Simulation summary

Ga1 Sb1, (110) face, 4.4 Å thick film by rev-vdW-DF2 (remark: doubtful: it includes the strain energy of another functional's geometry) => surface energy 0.47 J/m2
GaAl4Sb5 (space group Imm2), (100) surface, 4.4 Å film by GGA-PBE (remark: doubtful: it includes the strain energy of another functional's geometry) => surface energy 0.47 J/m2
HfZr2N3 (space group I4/mmm), (001) surface, 20.6 Å film by LDA (remark: doubtful: it includes the strain energy of another functional's geometry) => surface energy 1.86 J/m2
IrPtGeSi (space group Pmn21), (100) surface, 3.6 Å film by GGA-PBEsol => surface energy 1.38 J/m2
O8 Pb1 Sn3 (space group Cmmm, no. 65), (010) face, 6.8 Å thick film by GGA-PBEsol => surface energy 0.87 J/m2
zinc-blende TiC (space group F-43m), (110) surface, 8.4 Å film by GGA-PBEsol (remark: doubtful: it includes the strain energy of another functional's geometry) => surface energy 2.05 J/m2; vs measured: TiC (Fm-3m): mean surface energy 1.19 J/m² (face)
VFe (space group Pm-3m), (110) surface, 8.0 Å film by AM05 => surface energy 2.80 J/m2
Al5 Cu3 Ru2 (space group C2/m, no. 12), (100) face, 6.1 Å thick film by GGA-PBEsol => surface energy 2.27 J/m2
Ca1 Ga1 N1 (space group P4/nmm, no. 129), (100) face, 7.1 Å thick film by GGA-PBEsol => surface energy 1.21 J/m2
Bi1 S2 Tl1 (space group R-3m, no. 166), (11-20) face, 4.2 Å thick film by GGA-PBE => surface energy 0.17 J/m2
Ge1 Ni1 Pt1 Si1 (space group Pmn21, no. 31), (010) face, 10.8 Å thick film by PET-OMat-S (machine-learned potential) => surface energy 1.28 J/m2
Mo1 Si2 Ti1 (space group Pmn21, no. 31), (100) face, 7.9 Å thick film by WC (remark: doubtful: it includes the strain energy of another functional's geometry) => surface energy 2.11 J/m2
Ni1 S1 (space group Fm-3m, no. 225), (001) face, 14.0 Å thick film by PET-OMat-S (machine-learned potential) => surface energy 0.19 J/m2
SnGe3Te4 (space group Cm), (010) surface, 6.3 Å film by GGA-PBEsol => surface energy 0.44 J/m2
In1 La1 Pt1 (space group P-62m, no. 189), (10-10) face, 13.2 Å thick film by r²SCAN => surface energy 1.15 J/m2
hexagonal VSi2, (0001) face, 4.2 Å thick film by LDA (remark: doubtful: it includes the strain energy of another functional's geometry) => surface energy 2.41 J/m2